Simulation summary

PET-MAD-S 1.6 (machine-learned potential) run on SrAu6Si [R-3m, rhombohedral] finished: heat of formation = -0.30 eV per atom
PET-MAD-S 1.6 (machine-learned potential) run on SrIn6Ga2 [P4/mmm], Pb substituting for Ga, 1 in 8 finished: ΔE_sub = 0.41 eV
TASK run on MgCrP2O7 [C2, monoclinic] (remark: doubtful) finished: calculated largest energy gap near the Fermi level = 2.851 eV
r2SCAN run on Sc2AuAl3 [R-3m, rhombohedral], Ag replacing Au (AgAu), site fraction 1/8 finished: cell length a = 5.373 Å, unit-cell parameter c = 12.89 Å, ⟨d⟩ from the doped site to its 6 NNs = 2.656 Å, ΔV/V (per-atom volumes) = 0.172 %